Calculated properties

optB88-vdW//rev-vdW-DF2 predicts that the decomposition of surface-bound MoOF2 to surface-bound MoF2 and oxygen adatom on Mo(111) (remark: the same calculation in rev-vdW-DF2 missed its lab check) has an activation barrier from the adsorbed reactant of 0.74 eV.
r²SCAN+rVV10//rev-vdW-DF2 gives the reaction Rh(cod)(Cp)* → Rh(cyclo[CCHCHCHCH])(cod)* + H* on Rh(111) precovered with 5.1 H per nm² (1.57 nm² cell, cod: 1,5-cyclooctadiene) (remark: the same calculation in rev-vdW-DF2 missed its lab check on clean surfaces' barriers; the barrier may be too high, as the path starts above the reactants' lowest state; the slab's lower magnetic state isn't used) an activation barrier from the adsorbed reactant of 0.55 eV and an energy of the transition state less that on the clean surface, both relative to the gas of 0.06 eV.
rev-vdW-DF2 gives the reaction Ta((CH3)3CN)(CH3NCH2)(N(CH3)2)2* → Ta((CH3)3CN)(N(CH3)2)2* + CH3NCH2* on Si-terminated TaSi2(10-12) (remark: this method missed its lab check) an activation barrier from the adsorbed reactant of 0.78 eV.
r²SCAN+rVV10//rev-vdW-DF2 predicts that the reaction Cu(acac)2* → Cu(CH3C(O)CHC(CH2)O)(acac)* + H* on Al-terminated θ-CuAl2(001) precovered with 1.6 acac per nm² (1.83 nm² cell, acac: acetylacetonate) (remark: the same calculation in rev-vdW-DF2 missed its lab check on clean surfaces' barriers; the surface itself rearranges; the layer rearranges into a higher form than its reference, and a lower one may exist; it may split as it lands) has an activation barrier from the adsorbed reactant of 1.16 eV.
r²SCAN+rVV10//rev-vdW-DF2 gives the reaction CH3CH(CH3)OH* → CH3CH(CH3)O* + H* on Al-terminated Al3Ti(110) (remark: the same calculation in rev-vdW-DF2 missed its lab check) an activation barrier from the adsorbed reactant of 0.68 eV and an energy of the transition state relative to the gas-phase reactant of -0.24 eV.
optB88-vdW//rev-vdW-DF2 predicts that the cleavage of chain-like *C6 into *CCCCC and *C on the Al-terminated (110) facet of Al3Ta (chain-C6: a chain of bare carbon atoms) (remark: the same calculation in rev-vdW-DF2 missed its lab check) has an activation barrier from the adsorbed reactant of 1.23 eV.
RPBE//rev-vdW-DF2 gives the reaction Ti(N(CH3)2)2(NH2)* → Ti(N(CH3)2)2* + NH2* on N/Ti-terminated TiN(100) an activation barrier from the adsorbed reactant of 1.41 eV.
rev-vdW-DF2 gives scission of surface-bound Si(CH3)2 into surface-bound SiCH3 and CH3 on Co(0001) (remark: this method missed its lab check) an activation barrier from the adsorbed reactant of 0.48 eV.